Simulation summary

Crystal; Space group; Case; Theory; Remark; Result
Mg5PdZn2; Fmmm; silver replacing palladium, substituted fraction x = 1/8; SevenNet-0 (machine-learned potential); doubtful; substitutional energy 1.10 eV
InGa5P2As4; Cm; neutral Ga-on-As antisite (site 2 of 4), 36-atom cell; r²SCAN; doubtful; "cell spin magnetic moment 0.250 μ_B; maximum local spin moment 0.036 μ_B"
TiMo6; Fmmm; -; HSE06; doubtful: it includes the strain energy of another functional's geometry; E_form -0.02 eV/atom
Cs2AsPS6; Imm2; -; HSE06; -; elastic Debye temperature θ_D 113.8 K
Ti6AuAs2; P31m; neutral titanium on the arsenic site, 27-atom supercell; r²SCAN; -; "mean outward NN displacement Δr around the defect 0.059 Å; max. displacement of host atoms 0.241 Å"
CaIr2B2; Fddd; (010) surface, 4.6 Å film; rMS-RPBEl; doubtful: it includes the strain energy of another functional's geometry; E_surf 1.83 J m⁻²
Ta3W3Mo; Cm; neutral tantalum vacancy defect (site 3 of 3), 28-atom supercell; LAK; -; electronic density of states near the Fermi level (within about 0.4 eV) 0.676 states/eV per atom
FeAlF6; P-31c; neutral Al interstitial, 48-atom cell; r²SCAN; -; max. displacement of host atoms 0.314 Å